According to optB88-vdW//rev-vdW-DF2, Ru(CO)2* on O-precovered Ru(0001), 9.8 O nm⁻² (1.02 nm² cell) (remark: the same calculation in rev-vdW-DF2 missed its lab check on clean surfaces; a ligand is bound by another atom than usual) has a shift in adsorption energy vs. the clean surface (positive if weaker) of 0.82 eV. At the optB88-vdW//rev-vdW-DF2 level, Mo((CH3)3CN)2(N(CH3)2)2 adsorbed on Mo(321) precovered with 3.0 N(CH3)2 per nm² (1.67 nm² cell) (remark: the same calculation in rev-vdW-DF2 missed its lab check on clean surfaces; the program warned about an electronic state; an adsorbed state may be short-lived; it binds differently on the clean surface) shows a shift in adsorption energy vs. the clean surface (positive if weaker) of 3.79 eV.